First-principles data

At the LAK on r²SCAN geometries level, a Ga atom (bonded to 5 O; 3.82 Å from the defect) at interstitial H (charge -1; as H on metal; nearest metals Zn at 1.6 Å, In at 1.8 Å, Zn at 3.0 Å, Ga at 3.2 Å and In at 3.3 Å) in amorphous InGaZnO4 (cooled at 270 K/ps) (remark: such values missed their lab check; a learned potential made the glass; usually not the lowest form at this charge; includes a lasting rearrangement of the glass) shows a quadrupole coupling C_Q of ⁷¹Ga of -14.5 MHz.